First-principles data

At the r2SCAN+rVV10 level, a surface Ir atom (bonded to 9 Ir, and to Ta of the adsorbate; 0.1 Å above the adsorbate-free surface's top heavy atom) beside intact adsorbed Ta(NtBu)(NEt2)3 on bare Ir(111) (coverage 0.63 per nm²) shows a shortest bond length Ir-Ir of 2.68 Å, a longest bond length Ir-Ir of 2.87 Å and a bond length Ir-Ta (to the adsorbate) of 2.54 Å.